| formula | system | functional | remark | adsorption energy E_ads (negative = exothermic) [eV] |
|---|---|---|---|---|
| NH2 adsorbed on amorphous InGaZnO4 with 6.9 OH per nm² | coverage 0.86 per nm², intact | ωB97M-V//r2SCAN+rVV10 | not checked against measurements; one small patch, and a learned potential made the glass; the surface is metastable, as it has a lower form; a bond of the surface opens | -0.85 |